1. beta-Si3N4 (P63/m), interstitial N, charge -3, atom: N with 3 Si at 1.74 Å, part of the defect: HSE06 ΔSCF on r2SCAN geometries (remark: such values missed their lab check) ΔE_B(N 1s) relative to the perfect-crystal N site average -2.65 eV
2. bare TiN(100), N atom (bonded to 3 C, and to Ti of the surface) of intact adsorbed NMe3, coverage 0.86 per nm²: PBEsol ΔSCF on r2SCAN+rVV10 geometries (remark: not checked against measurements; the hole is probably overscreened in this small cell) core-level N 1s binding-energy shift (relative to N bonded to 3 C in gaseous NMe3, after adding the adsorbate-free surface's work function) -0.60 eV
3. dehydrated a-SiO₂ (strained, exposed Si sites, 1.4 free OH nm⁻²), N atom (in C4H12NSi; bonded to 2 C and Si; accepting an H bond from O) of reacted SiH2(NEt2)2 (split into C4H12NSi (on O) and C4H10N (on Si)), at a coverage of 0.69/nm²: HSE06 ΔSCF on r2SCAN+rVV10 geometries (remark: not checked against measurements; one small patch, and a learned potential made the glass; the surface is metastable, as it has a lower form; other products may be lower) core-level N 1s binding-energy shift (relative to N bonded to 2 C and Si in gaseous SiH2(NEt2)2) 0.65 eV
4. Al₂O₃ on (0001)-oriented GaN, N atom (bonded to 4 Ga at 1.94 to 1.97 Å; 1.5 Å into the GaN from the interface at the Ga face (0001) of GaN) in a stack: PBEsol ΔSCF on HSE06 geometries (remark: atoms' shifts narrowly missed their lab check; one small model of the interface; the glass has partly ordered) N 1s chemical shift from the average binding energy in the bulk-like region of the GaN 0.02 eV, initial-state (IS) term of the N 1s core-level shift (CLS) with the mean line inside the GaN set to zero -0.03 eV, final-state (relaxation) component of the N 1s chemical shift referenced to the mean peak position inside the GaN 0.05 eV
5. non-crystalline InGaZnO₄ carrying 6.9 OH per nm² of surface, N atom (bonded to 3 Si; accepting an H bond from O) of intact adsorbed trisilylamine, at a coverage of 0.86/nm²: PBEsol ΔSCF on r2SCAN+rVV10 geometries (remark: not checked against measurements; one small patch, and a learned potential made the glass; the surface is metastable, as it has a lower form; at best metastable, as a reacted form is lower) N 1s binding energy shift relative to N bonded to 3 Si in gas-phase SiH₃(NSi₂H₆) -1.73 eV
6. bare (110) face of NiAl, N atom (bonded to 2 C and Al, and to Al of the surface; one of 2 alike) of intact adsorbed Al(NMe2)3, at a coverage of 1.08/nm²: r2SCAN ΔSCF on r2SCAN+rVV10 geometries (remark: not checked against measurements) core-level N 1s binding-energy shift (relative to N bonded to 2 C and Al in gaseous Al(NMe2)3, after adding the adsorbate-free surface's work function) -0.12 eV, initial-state part of the N 1s shift (relative to N bonded to 2 C and Al in gaseous Al(NMe2)3, after adding the adsorbate-free surface's work function) 2.07 eV, final-state (screening) part of the N 1s shift (relative to N bonded to 2 C and Al in gaseous Al(NMe2)3, after adding the adsorbate-free surface's work function) -2.19 eV
7. Ru(0001) surface with a 1/4 ML p(2×2) oxygen adlayer in hcp hollow sites, N atom (bonded to 2 C and Si, and to Ru of the surface) of intact adsorbed SiH3(NMe2), at a coverage of 0.99/nm²: PBEsol ΔSCF on r2SCAN+rVV10 geometries (remark: not checked against measurements; at best metastable, as a reacted form is lower) core-level N 1s binding-energy shift (relative to N bonded to 2 C and Si in gaseous SiH3(NMe2), after adding the adsorbate-free surface's work function) -0.01 eV
8. Cl-terminated Si(100)-(2×1) (one Cl per dimer atom), N atom (bonded to 2 H and C, and to Si of the surface; donating an H bond to Cl) of intact adsorbed BuNH2, at a coverage of 0.85/nm²: HSE06 ΔSCF on r2SCAN+rVV10 geometries (remark: not checked against measurements) core-level N 1s binding-energy shift (relative to N bonded to 2 H and C in gaseous BuNH2) 1.51 eV
9. (2×2)-O_fcc/Ir(111) at θ_O = 0.25, N atom (bonded to N, and to Ir of the surface) of intact adsorbed N2O, at a coverage of 0.98/nm²: PBEsol ΔSCF on r2SCAN+rVV10 geometries (remark: not checked against measurements; at best metastable, as a reacted form is lower) ΔBE(N 1s) relative to N-bonded N in N₂O gas, after adding the adsorbate-free surface work function Φ -2.09 eV
10. α-aluminum oxide (R3̄c), N_O-N_O associate, charge 0, atom: N with 1 N at 1.72 Å and 3 Al at 1.82 to 1.96 Å, part of the defect: r2SCAN ΔSCF (remark: such values missed their lab check) N 1s core-level binding energy shift relative to substitutional N on the O site in charge state -1 2.74 eV, initial-state N 1s binding-energy shift with respect to the N_O defect with charge -1 3.12 eV, final-state component of the N 1s CLS (vs. N_O with q = -1) -0.38 eV
11. wurtzite aluminum nitride (P6₃mc), B_Al-V_N associate, charge +1, atom: N with 1 B at 1.53 Å and 3 Al at 1.96 to 1.98 Å, 1.5 Å from the defect: HSE06 ΔSCF on r2SCAN geometries (remark: such values missed their lab check) change in nitrogen 1s binding energy from its perfect-crystal value 1.29 eV
12. uncovered (111) face of rhodium, N atom (in H3N2; bonded to 2 H and N, and to Rh of the surface) of the adsorbed product of the step N2H4 → NHNH2* + H* (N2H4 dissociates at a bond to H), at a coverage of 1.01/nm²: RPBE ΔSCF on r2SCAN+rVV10 geometries (remark: not checked against measurements; the product may have lower forms) N 1s core-level shift (CLS) referenced to N with 2 H and one N as neighbors in the free N₂H₄ molecule, with the surface's pre-adsorption work function added -0.44 eV
13. uncovered (110) face of tungsten, N atom (in C4H12N2Sn; bonded to 2 C and Sn, and to W of the surface) of reacted Sn(NMe2)4 (split into C4H12N2Sn (on W) and 2 × C2H6N (on W)), at a coverage of 0.88/nm²: RPBE ΔSCF on r2SCAN+rVV10 geometries (remark: not checked against measurements; other products may be lower) ΔBE(N 1s) relative to N bound to 2 C and Sn in TDMASn vapor after adding the pre-adsorption work function φ -0.12 eV
14. SiO₂ on the Si₃N₄ substrate in model 2, N atom (bonded to 3 Si at 1.70 to 1.75 Å; 6.5 Å into the amorphous Si3N4 from the interface) in a stack: HSE06 ΔSCF (remark: atoms' shifts narrowly missed their lab check; one small model of the interface) N 1s core-electron binding energy shift (ΔCEBE), with the a-Si₃N₄ interior average set to zero 0.31 eV
15. wurtzite GaN (P63mc), interstitial F next to interstitial F, charge -2, atom: N with 4 Ga at 1.87 to 2.05 Å, 2.5 Å from the defect: PBEsol ΔSCF on r2SCAN geometries (remark: such values missed their lab check) change in nitrogen 1s binding energy from its perfect-crystal value -2.20 eV
16. Si(001) with an overlayer of Si₄O₅N₂, N atom (bonded to 3 Si at 1.74 to 1.79 Å; 2.6 Å from the defect's centre; 0.3 Å into the amorphous Si4O5N2 from the interface) at an O vacancy (charge 0; 2.7 Å into the amorphous Si4O5N2 from the interface) in a stack: HSE06 ΔSCF (remark: atoms' shifts narrowly missed their lab check; one small model of the interface) N 1s binding energy shift with respect to the same atom without the defect 0.05 eV
17. baddeleyite-type hafnia, F_O-N_O associate, charge 0, on the O site with 3 Hf at 2.04 to 2.14 Å and the O site with 4 Hf at 2.14 to 2.25 Å, atom: N with 4 Hf at 2.11 to 2.19 Å, 1 F at 2.54 Å and 3 O at 2.63 to 2.72 Å, part of the defect: r2SCAN ΔSCF (remark: such values missed their lab check) N 1s core-level binding energy shift relative to substitutional N on the O site in charge state -1 0.37 eV, initial-state N 1s binding-energy shift with respect to the N_O defect with charge -1 0.36 eV, final-state component of the N 1s CLS (vs. N_O with q = -1) 0.01 eV
18. distorted form of the adsorbate-free c-TaN(100) surface, N atom (in N2; bonded to N, and to Ta of the surface) of reacted N2O (split into N2 (on Ta) and O (on Ta)), at a coverage of 0.65/nm²: RPBE ΔSCF on r2SCAN+rVV10 geometries (remark: not checked against measurements; the thin slab distorts; the surface is metastable, as it has a lower form; the slab is probably too thin, so it may be 0.4 eV off; other products may be lower) ΔBE(N 1s) relative to N-bonded N in N₂O gas, after adding the adsorbate-free surface work function Φ -5.11 eV
19. Si3N4 on the polar faces of GaN, mean line of the regular N atoms inside the amorphous Si3N4 in a stack: HSE06 ΔSCF (remark: one small model of the interface; includes this model's interface dipole) N 1s chemical shift from the average binding energy in the bulk-like region of the GaN 0.13 eV
20. amorphous Al2O3 on amorphous Si3N4, N atom (bonded to 3 Si at 1.68 to 1.75 Å; 3.9 Å into the amorphous Si3N4 from the interface) in a stack: HSE06 ΔSCF (remark: atoms' shifts narrowly missed their lab check; one small model of the interface) N 1s core-electron binding energy shift (ΔCEBE), with the a-Si₃N₄ interior average set to zero 0.13 eV
21. bare Co(0001), N atom (bonded to 2 C and Si, and to Co of the surface) of intact adsorbed SiMe3(NMe2), coverage 1.19 per nm²: PBEsol ΔSCF on r2SCAN+rVV10 geometries (remark: not checked against measurements) N 1s core-level shift vs. N bound to 2 C and Si in gas-phase DMATMS after adding the work function of the adsorbate-free surface 0.45 eV